At the optB88-vdW level, Pb3Ba (space group R-3m, No. 166) (+1.6% (0001) biaxial strain, out-of-plane dimension fixed) shows a density of states within about 0.4 eV of the Fermi level of 0.546 states/eV per atom, an energy relative to the unstrained cell of 3.830 meV/atom and a mean in-plane stress, positive in tension of 0.972 GPa.
According to SevenNet-0 (machine-learned potential), GaIn4PSb4 (space group Imm2, No. 44) has a shear modulus (Hill average) of 13.02 GPa, a Young's modulus (Hill average) of 35.19 GPa, a Poisson's ratio (Hill average) of 0.351, a Vickers hardness (empirical estimate) of 1.966 GPa, a longitudinal speed of sound in a polycrystal of 3.285 km/s and a transverse speed of sound in a polycrystal of 1.573 km/s.